When NiCl2 adsorbed on Si-terminated NiSi2(111) precovered with 5.2 CH3 per nm² (1.15 nm² cell) is calculated with rev-vdW-DF2 (remark: an adsorbed state may be short-lived; it may split as it lands), the closest Ni(ads)–Si(surf) contact is 2.25 Å, the shortest bond between an Ni atom of the adsorbate and an Ni atom of the surface is 2.37 Å, the closest Cl(ads)–Si(surf) contact is 2.36 Å and the longest Ni-Cl bond length in the adsorbate is 2.30 Å.